crystal & symmetry & case & theory & remark & result \\
\hline
ZnLiNaTe$_{2}$ & P3m1 & - & mTASK & - & calculated bandgap 2.37 eV \\
W$_{3}$NbS$_{3}$Se$_{5}$ & P3m1 & under 3 GPa & rev-vdW-DF2 & - & mean atomic volume 18.8 Å³ per atom \\
Ni$_{2}$Cu$_{2}$TiLa & P-3m1 & - & OFR2 & doubtful: it includes the strain energy of another functional's geometry & formation energy from the elements -0.21 eV atom⁻¹ \\
CoMnV$_{6}$ & Cmmm & - & DFT-HSE06 & - & density of states within about 0.4 eV of the Fermi energy 0.643 states/eV per atom \\